Computed values

## full-Heusler SnPd2Y (111), Y termination above Pd
r²SCAN results
E_vac − EF: 2.57 eV

## Al8Fe2La (110) (No. 55), Al termination above Al (out of 3 Al) and Al
r²SCAN results
E_vac − EF: 4.18 eV

## Ruddlesden-Popper RuBa2O4 (101), O termination above Ba
r²SCAN results
E_vac − EF: 3.20 eV

## Ga5Fe6 (11-1) (No. 12), half a layer of Ga termination above Fe, Fe, Fe, Fe, 2 Ga, Fe, 2 Ga, Fe, Fe, Fe, Fe, 2 Ga and Fe
r²SCAN results
E_vac − EF: 4.40 eV

## Ti4Sr4O11 (011) (No. 38), half a layer of O termination above half a layer of O and Sr2Ti2O2
r²SCAN results
E_vac − EF: 3.28 eV

## Cu6Zn3Sn3Se4S8 (Cm), (010) surface, ending in Cu4S4 (out of Cu6S6) over Zn3Sn3Se4S2
r²SCAN results
E_vac − EF: 5.51 eV

## CaYRh2Ga (Imm2), (011) surface, ending in Y over Rh
r²SCAN results
E_vac − EF: 3.63 eV

## Sn3NiHf5 (0001) (No. 193), half a layer of Hf2Ni termination above Hf3Sn3
r²SCAN results
E_vac − EF: 3.50 eV

## InAg2Tb (111) (No. 225), half a layer of Ag termination above In
r²SCAN results
E_vac − EF: 4.10 eV

## Ru2LaAs2 (103) (No. 139), Ru termination above As
r²SCAN results
E_vac − EF: 3.95 eV

## Ga2Co2La2C (100) (No. 12), half a layer of C termination above La
r²SCAN results
E_vac − EF: 2.11 eV

## Ni4N (tetranickel nitride) (No. 221), (100) surface plane, 2 Ni termination above Ni2N
r²SCAN results
E_vac − EF: 4.53 eV

## In5IrY (100) (No. 123), half a layer of In termination above YIrIn2
r²SCAN results
E_vac − EF: 4.24 eV

## DyCuPb (P63mc), (0001) surface, ending in half a plane of Dy over Cu
r²SCAN results
E_vac − EF: 2.38 eV

## HfCuSi (Pnma), (210) surface, ending in Si over Hf
r²SCAN results
E_vac − EF: 4.33 eV

## Al5Ru6W (001) (No. 65), 3 Al termination above 3 Ru
r²SCAN results
E_vac − EF: 2.88 eV

## Mg3Pt (P63/mmc), (10-11) surface, ending in Mg over 2 Mg
r²SCAN results
E_vac − EF: 3.40 eV

## Sn5Te6 (10-11) (No. 166), Te termination above Te, Sn and Te
r2SCAN+rVV10 results
E_vac − EF: 4.88 eV

## SnGdO (100) (No. 129), SnGdO termination above SnGdO
r²SCAN results
E_vac − EF: 3.24 eV

## ZnCo4Si3 (01-12) (No. 146), Zn termination above Si
r²SCAN results
E_vac − EF: 4.34 eV

## Ga2Zr3 (110) (No. 127), half a layer of Zr termination above Zr
r²SCAN results
E_vac − EF: 3.25 eV

## Bi2Pb2Te5 (0001) (No. 164), Te termination above Pb
r2SCAN+rVV10 results
E_vac − EF: 5.65 eV

## AlY5 (101) (No. 123), Y termination above Y and Y
r²SCAN results
E_vac − EF: 3.15 eV

## Sn2Te3 (102) (No. 62), Te termination above Sn
r2SCAN+rVV10 results
E_vac − EF: 4.79 eV